DFT results

In3GaSe4 in Pm-3m | optB88-vdW | formation energy -0.48 eV atom⁻¹
CsI3Mg in P6_3/mmc, #194 | DFT-PBEsol | formation energy -1.47 eV atom⁻¹
CuNi2Ru3 in C2, #5 | PET-OMat-S (machine-learned potential) | formation energy 0.17 eV atom⁻¹
CsInBr2 in C2/c | DFT-PBEsol | formation energy -1.29 eV atom⁻¹
Bi4In5Sn2 in P2/m, #10 | DFT-PBEsol | formation energy 0.04 eV atom⁻¹
AuNiY in P2_1/c, #14 | rMS-RPBEl (remark: doubtful: it includes the strain energy of another functional's geometry) | formation energy -0.64 eV atom⁻¹
Ag2AlInLa in P4/mmm, #123 | MACE-MPA-0 (machine-learned potential) (remark: doubtful: it relaxed to a cell whose proportions differ from the given one's by over 8%) | formation energy -0.33 eV atom⁻¹
AsBa2NZn in P2_1/m, #11 | DFT-r2SCAN | formation energy -0.96 eV atom⁻¹